DFT results

orthorhombic Sr2AgAu2 (Immm, orthorhombic)
functional: r²SCAN
nearest neighbours (Au–Au): 2.90 Å
nearest neighbours (Ag–Au): 2.92 Å
nearest neighbours (Sr–Au): 3.21 Å